{"formula": "silver copper oxide (AgCu₃O₂)", "sg": "R3̄m, no. 166", "xc": "DFT (PBEsol)", "mean electron effective mass [m_e]": 0.80}
{"formula": "MgCd2ZnSe4", "sg": "I-4", "xc": "DFT (PBE)", "mean electron effective mass [m_e]": 0.11}
{"formula": "In2GaAlO6", "sg": "P-6m2", "case": "+1.6% uniaxial strain along [0001]", "xc": "PBEsol+D3(BJ)", "mean electron effective mass [m_e]": 0.21}
{"formula": "CdZnSeTe", "sg": "Pmm2, no. 25", "case": "+2% uniaxial strain along [010], other dimensions held", "xc": "GLLB-SC", "mean electron effective mass [m_e]": 0.09}
{"formula": "hafnium silicate (HfSiO₄)", "sg": "Cmmm, no. 65", "case": "at 6 GPa", "xc": "DFT (PBE)", "mean electron effective mass [m_e]": 0.53}
{"formula": "As₄Se₃S₃", "case": "atomically thin sheet", "xc": "DFT (PBE)", "mean electron effective mass [m_e]": 1.05}
{"formula": "lead zirconium tin oxide (Pb₂ZrSnO₆)", "sg": "P4/mmm, no. 123", "xc": "DFT-LDA", "mean electron effective mass [m_e]": 0.27}
{"formula": "ZrSi₂O₆", "sg": "C222, no. 21", "case": "+3.6% biaxial strain in the (001) plane", "xc": "DFT (PBE)", "mean electron effective mass [m_e]": 0.72}
{"formula": "GeSiN₂O", "sg": "P2₁, no. 4", "xc": "DFT (PBE)", "mean electron effective mass [m_e]": 0.42}
{"formula": "Al₆Ca₄O₁₂S", "sg": "I4̄3m, no. 217", "xc": "DFT (PBE)", "mean electron effective mass [m_e]": 0.44}
{"formula": "silica (SiO₂)", "sg": "Pna2₁, no. 33", "case": "+1.5% biaxial strain in the (001) plane", "xc": "PBE+D3(BJ)", "mean electron effective mass [m_e]": 0.56, "measured": "SiO2 (amorphous): electron mass 0.5 m_e (film, tunnelling effective mass, thermally grown thin oxide, Fowler-Nordheim tunnelling)"}
{"formula": "lithium hexachloroniobate (LiNbCl₆)", "case": "atomically thin sheet", "xc": "r2SCAN meta-GGA", "mean electron effective mass [m_e]": 2.32}
{"formula": "double perovskite ReSr₂LiO₆", "sg": "Fm3̄m, no. 225", "case": "+2% uniaxial strain along [111]", "xc": "r2SCAN+SOC", "mean electron effective mass [m_e]": 1.03}
{"formula": "m-zirconia", "case": "+1.5% uniaxial strain along [010], other dimensions held", "xc": "DFT (PBEsol)", "mean electron effective mass [m_e]": 1.33}
{"formula": "barium indium tantalate (Ba₂InTaO₆)", "sg": "P4/mmm, no. 123", "xc": "DFT (PBEsol)", "remark": "doubtful", "mean electron effective mass [m_e]": 0.44}
{"formula": "W₄Se₅Te₃", "sg": "Cm, no. 8", "xc": "PBE+D3(BJ)", "remark": "doubtful: the k-points may have missed a band edge, or a crossing of bands", "mean electron effective mass [m_e]": 0.45}
{"formula": "gallium nitride (GaN)", "case": "atomically thin sheet", "xc": "PBEsol+D3(BJ)", "mean electron effective mass [m_e]": 0.25}
{"formula": "cadmium zinc sulfide (CdZnS₂)", "sg": "P6₃mc, no. 186", "case": "-1% biaxial strain in the (10-10) plane", "xc": "DFT-LDA", "mean electron effective mass [m_e]": 0.15}
{"formula": "magnesium zinc oxide (MgZn₅O₆)", "sg": "Cm, no. 8", "case": "-2.4% uniaxial strain along [100]", "xc": "DFT (PBE)", "mean electron effective mass [m_e]": 0.19}
{"formula": "Ge₄S₂SeTe", "sg": "Pm, no. 6", "case": "+2% biaxial strain in the (001) plane", "xc": "GLLB-SC", "mean electron effective mass [m_e]": 0.27}
{"formula": "alpha-PbO2-type tin dioxide", "sg": "Pbcn, no. 60", "xc": "PBE+D3", "mean electron effective mass [m_e]": 0.14, "measured": "SnO2 (P42/mnm): electron mass 0.3 m_e (density-of-states)"}
{"formula": "SnBr2", "sg": "Pnma", "case": "-3.6% biaxial strain in the (001) plane", "xc": "vdW-DF-C09", "mean electron effective mass [m_e]": 0.66}
{"formula": "Al₆P₂As₃Sb", "sg": "Cm, no. 8", "case": "+0.8% uniaxial strain along [001]", "xc": "DFT (PBE)", "mean electron effective mass [m_e]": 0.17}
{"formula": "SnSi2C3", "sg": "Cmc21", "xc": "DFT-LDA", "remark": "doubtful", "mean electron effective mass [m_e]": 0.33}